{"compound": "WMo₂S₄TeSe", "system": "atomically thin sheet, under an in-plane biaxial strain of -1.5%", "method": "PBE", "remark": "doubtful", "CBM depth below vacuum [eV]": 3.4}
{"compound": "Ge₂CO₂", "system": "atomically thin sheet, under an in-plane biaxial strain of +3%", "method": "PBE+D3", "CBM depth below vacuum [eV]": 6.3}
{"compound": "PbZnTe₂", "system": "atomically thin sheet, under an in-plane biaxial strain of -0.5%", "method": "PBE0@PBE", "remark": "doubtful", "CBM depth below vacuum [eV]": 3.7}
{"compound": "SnAs₂Se₄", "system": "atomically thin sheet", "method": "rev-vdW-DF2", "remark": "doubtful", "CBM depth below vacuum [eV]": 5.3}
{"compound": "InS", "system": "sheet", "method": "HSE06", "CBM depth below vacuum [eV]": 4.0}
{"compound": "Sb₂STe₂", "system": "atomically thin sheet, under an in-plane biaxial strain of +2.4%", "method": "PBE0@PBE", "CBM depth below vacuum [eV]": 4.1}
{"compound": "PtS₂ (platinum disulphide)", "system": "atomically thin sheet, under an in-plane biaxial strain of +4%", "method": "HSE06", "CBM depth below vacuum [eV]": 4.6}
{"compound": "ZrSn2PtSe8", "system": "sheet, +0.75% biaxial strain in its plane", "method": "PBE", "CBM depth below vacuum [eV]": 5.6}